First-principles data

r2SCAN+rVV10 predicts that trigonal LiAgTcBr6 (space group No. 163) has a largest sphere-integrated spin magnetisation of 2.15 Bohr magnetons.
r2SCAN meta-GGA gives FeRh5Cu2 (space group I4/mmm) a largest sphere-integrated spin magnetisation of 3.30 Bohr magnetons.
r2SCAN meta-GGA gives monoclinic SrY2RhO6 (space group No. 14) a largest sphere-integrated spin magnetisation of 0.55 Bohr magnetons and an energy of the most stable non-altermagnetic spin configuration with respect to the most stable altermagnetic one of -5.0 meV per magnetic atom.
r2SCAN meta-GGA gives VMnB3 (space group Cmcm) a largest sphere-integrated spin magnetisation of 2.21 Bohr magnetons.
r2SCAN meta-GGA gives CrZr2S4 (space group C2/m) a largest sphere-integrated spin magnetisation of 3.32 Bohr magnetons.
r2SCAN+rVV10 gives orthorhombic Rb2MnSiSe4 (space group No. 70) a largest sphere-integrated spin magnetisation of 4.19 Bohr magnetons.
r2SCAN meta-GGA gives rhombohedral GdGaO3 (space group No. 167) a largest sphere-integrated spin magnetisation of 6.86 Bohr magnetons.
r2SCAN+U+rVV10 gives beta-Tl4CrI6 a largest sphere-integrated spin magnetisation of 3.73 Bohr magnetons and an energy of the most stable non-altermagnetic spin configuration with respect to the most stable altermagnetic one of -1.3 meV per magnetic atom.
r2SCAN meta-GGA predicts that cubic CaMn4Sb12 (space group No. 204) has a largest sphere-integrated spin magnetisation of 3.61 Bohr magnetons and an energy of the most stable non-altermagnetic spin configuration with respect to the most stable altermagnetic one of -36 meV per magnetic atom.
r2SCAN+U predicts that Sr3Cr2NbO9 (space group P-3m1) has a largest sphere-integrated spin magnetisation of 2.00 Bohr magnetons.
r2SCAN meta-GGA predicts that tetragonal Mn2Pd9Cu (space group No. 123) has a largest sphere-integrated spin magnetisation of 4.18 Bohr magnetons.
r2SCAN+U predicts that monoclinic RbCuCl3 (space group No. 15) has a largest sphere-integrated spin magnetisation of 0.59 Bohr magnetons and an energy of the most stable non-altermagnetic spin configuration with respect to the most stable altermagnetic one of -6.1 meV per magnetic atom.
r2SCAN meta-GGA gives monoclinic Ce5C6Br3 (space group No. 12) a largest sphere-integrated spin magnetisation of 0.87 Bohr magnetons.
r2SCAN+U gives monoclinic Fe2InO4 (space group No. 8) a largest sphere-integrated spin magnetisation of 4.01 Bohr magnetons.
r2SCAN+U gives tetragonal Rb4Mn3F10 (space group No. 139) a largest sphere-integrated spin magnetisation of 4.26 Bohr magnetons.
r2SCAN meta-GGA gives rhombohedral W6Mn7 (space group No. 166) a largest sphere-integrated spin magnetisation of 2.64 Bohr magnetons.
r2SCAN+U+rVV10 gives triclinic Cu(AsF6)2 (space group No. 2) a largest sphere-integrated spin magnetisation of 0.83 Bohr magnetons.
r2SCAN+U gives monoclinic Ca2HfWO6 (space group No. 14) a largest sphere-integrated spin magnetisation of 0.92 Bohr magnetons and an energy of the most stable non-altermagnetic spin configuration with respect to the most stable altermagnetic one of -7.1 meV per magnetic atom.
r2SCAN+U predicts that monoclinic KFe(CO3)(PO4) (space group No. 4) has a largest sphere-integrated spin magnetisation of 3.82 Bohr magnetons and an energy of the most stable non-altermagnetic spin configuration with respect to the most stable altermagnetic one of -8.4 meV per magnetic atom.
r2SCAN meta-GGA gives orthorhombic MoCrNi6 (space group No. 69) a largest sphere-integrated spin magnetisation of 2.33 Bohr magnetons.
r2SCAN meta-GGA gives orthorhombic Y2Ru3Ga4 (space group No. 69) a largest sphere-integrated spin magnetisation of 0.93 Bohr magnetons.
r2SCAN meta-GGA predicts that hexagonal Mn4ZnSnC2 (space group No. 187) has a largest sphere-integrated spin magnetisation of 2.65 Bohr magnetons and an energy of the most stable non-altermagnetic spin configuration with respect to the most stable altermagnetic one of -30 meV per magnetic atom.
r2SCAN+U gives orthorhombic UMo2O8 (space group No. 50) a largest sphere-integrated spin magnetisation of 0.92 Bohr magnetons and an energy of the most stable non-altermagnetic spin configuration with respect to the most stable altermagnetic one of -8.4 meV per magnetic atom.
r2SCAN+rVV10 gives monoclinic KPuCl6 (space group No. 12) a largest sphere-integrated spin magnetisation of 3.28 Bohr magnetons.
r2SCAN meta-GGA gives orthorhombic MnNi2P (space group No. 62) a largest sphere-integrated spin magnetisation of 3.72 Bohr magnetons and an energy of the most stable non-altermagnetic spin configuration with respect to the most stable altermagnetic one of -89 meV per magnetic atom.
r2SCAN meta-GGA predicts that hexagonal Zr3Co2RhGa3 (space group No. 189) has a largest sphere-integrated spin magnetisation of 1.04 Bohr magnetons, a splitting between spin-up and spin-down bands averaged over the top 1 eV of filled states of 0.014 eV, a splitting between spin-up and spin-down bands averaged over the bottom 1 eV of empty states of 0.006 eV, a maximum spin polarisation of the current of 0.0 % and an energy of the most stable non-altermagnetic spin configuration with respect to the most stable altermagnetic one of 13 meV per magnetic atom.
r2SCAN meta-GGA gives orthorhombic VCr2Mn (space group No. 71) a largest sphere-integrated spin magnetisation of 2.99 Bohr magnetons.
r2SCAN meta-GGA predicts that orthorhombic EuPtGa (space group No. 62) has a largest sphere-integrated spin magnetisation of 6.71 Bohr magnetons and an energy of the most stable non-altermagnetic spin configuration with respect to the most stable altermagnetic one of -9.5 meV per magnetic atom.
r2SCAN meta-GGA predicts that tetragonal CaCoN (space group No. 123) has a largest sphere-integrated spin magnetisation of 1.36 Bohr magnetons.
r2SCAN meta-GGA predicts that YCoPdSi2 (space group I-4m2) has a largest sphere-integrated spin magnetisation of 1.36 Bohr magnetons.
r2SCAN meta-GGA predicts that tetragonal CePtGa3 (space group No. 107) has a largest sphere-integrated spin magnetisation of 0.95 Bohr magnetons.
r2SCAN+rVV10 gives triclinic CuC2O2N2H10Cl2 (space group No. 2) a largest sphere-integrated spin magnetisation of 0.61 Bohr magnetons.